Calculated properties

crystal & space group & theory & remark & energy relative to the composition-weighted average of CaMg$_{2}$Cu$_{2}$ and ScMg$_{2}$Cu$_{2}$ in their C2/m forms [meV atom⁻¹] \\
\hline
CaScMg$_{4}$Cu$_{4}$ & P$\bar{1}$, triclinic & GGA-PBEsol & doubtful: the cell and its end members may not have kept one structure & 36.55 \\